First-principles data

According to LDA, SrCu2O3 (Cmmm) (at 4.5 GPa) has a density of states within about 0.2 eV of the Fermi level of 0.306 states/eV per atom.
At the PBE+D3 level, tetragonal InAg (#99) (optimized from a Cmm2 structure) (remark: doubtful) shows a density of states within about 0.2 eV of the Fermi level of 0.359 states/eV per atom.
At the PBEsol level, tetragonal ordered Pt$_{3}$Ga$_{0.5}$Al$_{0.5}$ (#123) (at 1.5 gigapascals) shows a density of states within about 0.2 eV of the Fermi level of 0.644 states/eV per atom.
According to PBEsol, Ni3Sn4 (C2/m) (-2% biaxial strain in the (100) plane) has a density of states within about 0.2 eV of the Fermi level of 0.380 states/eV per atom, an energy relative to the unstrained cell of 8.874 meV/atom and a mean in-plane stress, positive in tension of -4.049 GPa.